Ga2SSe2 in Cm, neutral Se vacancy (3-fold site), 30-atom cell by DFT (r2SCAN) → average outward breathing displacement of the defect's nearest neighbours -0.374 angstrom, greatest distance moved by any host atom 0.610 angstrom
Zr2Fe3Ni in P63/mmc, neutral Fe vacancy, 36-atom cell by DFT (PBEsol) (remark: doubtful: a label or description may not fit the structure that was computed) → average outward breathing displacement of the defect's nearest neighbours -0.010 angstrom
NbZr2HfN4 in I-4m2, no. 119, neutral Nb antisite on the Zr site (Nb_Zr) (site 1 of 2), 32-atom supercell by DFT (r2SCAN) → average outward breathing displacement of the defect's nearest neighbours -0.001 angstrom, greatest distance moved by any host atom 0.036 angstrom
ordered In0.25Al0.75N in Amm2, no. 38, neutral missing N atom (v_N) (next to 3 Al and 1 In), 32-atom supercell by DFT (r2SCAN) → average outward breathing displacement of the defect's nearest neighbours 0.020 angstrom, greatest distance moved by any host atom 0.486 angstrom
EuSeO3Cl in Pnma, no. 62, neutral Se antisite on the Cl site (Se_Cl), 24-atom supercell by DFT (PBEsol) → average outward breathing displacement of the defect's nearest neighbours 0.088 angstrom, greatest distance moved by any host atom 0.117 angstrom
NaZnSb (sodium zinc antimonide) in P4/nmm, no. 129, neutral Zn antisite on the Na site (Zn_Na), biaxially strained by -1.5% in the (001) plane, cell of 24 atoms by DFT (PBEsol) → average outward breathing displacement of the defect's nearest neighbours -0.044 angstrom, greatest distance moved by any host atom 0.089 angstrom
La2YLuO6 in R3, neutral Lu-on-La antisite (site 2 of 2), 30-atom cell by hybrid DFT (HSE06) → average outward breathing displacement of the defect's nearest neighbours -0.141 angstrom, greatest distance moved by any host atom 0.192 angstrom
BaPd2Ga in Pmmn, neutral Ba vacancy, 32-atom cell by DFT (r2SCAN) → average outward breathing displacement of the defect's nearest neighbours 0.027 angstrom, greatest distance moved by any host atom 0.169 angstrom
orthorhombic strontium digermanide, neutral missing Ge atom (v_Ge) (site 2 of 3), 24-atom supercell by hybrid DFT (HSE06) → average outward breathing displacement of the defect's nearest neighbours -0.087 angstrom, greatest distance moved by any host atom 0.169 angstrom
Ga4PtIr3 in P4/mmm, no. 123, neutral missing Ga atom (v_Ga) (14-fold site), 32-atom supercell by DFT (r2SCAN) → average outward breathing displacement of the defect's nearest neighbours -0.033 angstrom, greatest distance moved by any host atom 0.125 angstrom
Pd9MnCa2 in P4/mmm, no. 123, neutral Ca antisite on the Pd site (Ca_Pd) (site 2 of 4), 24-atom supercell by DFT (r2SCAN) → average outward breathing displacement of the defect's nearest neighbours 0.062 angstrom, greatest distance moved by any host atom 0.214 angstrom
BaAu2AlSn in P4/nmm, neutral Sn vacancy, 30-atom cell by DFT (r2SCAN) → average outward breathing displacement of the defect's nearest neighbours 0.116 angstrom, greatest distance moved by any host atom 0.152 angstrom
Al3Ni2La in P6/mmm, no. 191, neutral Ni antisite on the Al site (Ni_Al), 36-atom supercell by DFT (r2SCAN) → average outward breathing displacement of the defect's nearest neighbours -0.045 angstrom, greatest distance moved by any host atom 0.098 angstrom
Al2Rh2FeMnTi2 in P-4m2, no. 115, neutral missing Rh atom (v_Rh) (site 1 of 2), 32-atom supercell by DFT (r2SCAN) (remark: doubtful) → average outward breathing displacement of the defect's nearest neighbours -0.110 angstrom, greatest distance moved by any host atom 0.192 angstrom
Pd2Pt4V in C2/m, no. 12, neutral vanadium antisite on the Pt site (next to 3 Pd, 8 Pt and 1 V), 28-atom supercell by DFT (r2SCAN) → average outward breathing displacement of the defect's nearest neighbours -0.048 angstrom, greatest distance moved by any host atom 0.097 angstrom
TiTaAl4 in I-4m2, neutral Al vacancy (next to 8 Al and 4 Ta), 24-atom cell by DFT (r2SCAN) → average outward breathing displacement of the defect's nearest neighbours -0.013 angstrom, greatest distance moved by any host atom 0.073 angstrom
Ni3CoFe4B4 in Amm2, no. 38, neutral Ni antisite on the Fe site (Ni_Fe) (next to 4 B, 1 Co, 3 Fe and 7 Ni), 36-atom supercell by DFT (r2SCAN) → average outward breathing displacement of the defect's nearest neighbours -0.008 angstrom, greatest distance moved by any host atom 0.039 angstrom
Ge3BiGaTe6 in Cm, no. 8, neutral missing Ge atom (v_Ge) (site 1 of 3), 33-atom supercell by rVV10 → average outward breathing displacement of the defect's nearest neighbours -0.042 angstrom, greatest distance moved by any host atom 0.258 angstrom
CrSeBr in P3m1, neutral Cr vacancy, 27-atom cell by r²SCAN+rVV10 (remark: doubtful) → average outward breathing displacement of the defect's nearest neighbours 0.047 angstrom, greatest distance moved by any host atom 0.087 angstrom
ordered Cd0.75Zn0.25S in Amm2, no. 38, neutral missing S atom (v_S) (next to 2 Cd and 2 Zn), 32-atom supercell by hybrid DFT (HSE06) → average outward breathing displacement of the defect's nearest neighbours -0.009 angstrom, greatest distance moved by any host atom 0.588 angstrom
double perovskite WCdBa2O6, neutral missing Ba atom (v_Ba), 30-atom supercell by DFT (r2SCAN) → average outward breathing displacement of the defect's nearest neighbours 0.082 angstrom, greatest distance moved by any host atom 0.134 angstrom
Ca2VIr3 in P63/mmc, neutral V vacancy, 36-atom cell by DFT (r2SCAN) → average outward breathing displacement of the defect's nearest neighbours 0.051 angstrom, greatest distance moved by any host atom 0.252 angstrom
KReO4 in I41/a, neutral Re vacancy, 24-atom cell by DFT (r2SCAN) → average outward breathing displacement of the defect's nearest neighbours -0.440 angstrom, greatest distance moved by any host atom 1.216 angstrom
Al5ZnSc6 in Cmmm, no. 65, neutral missing Sc atom (v_Sc) (14-fold site), 36-atom supercell by DFT (r2SCAN) → average outward breathing displacement of the defect's nearest neighbours -0.140 angstrom, greatest distance moved by any host atom 0.429 angstrom